First-principles data

crystal, symmetry, system, functional, remark, result
SnPb2SrTe3S, "Pm, No. 6", -, PBEsol, doubtful, electron effective mass 0.20 m0
RuPuB4, "Cmmm, No. 65", "uniaxial strain ∥ [010]: +3%, transverse dimensions constant", HSE06, not the ground state, theoretical band gap Eg 0.00 eV
RhCdF6, "R-3, No. 148", -, SevenNet-0 (machine-learned potential), -, volume 14.7 Å³/atom
Cu7ScO12, "Im-3, No. 204", +1.5% (110) biaxial strain, PBEsol, -, theoretical band gap Eg 0.00 eV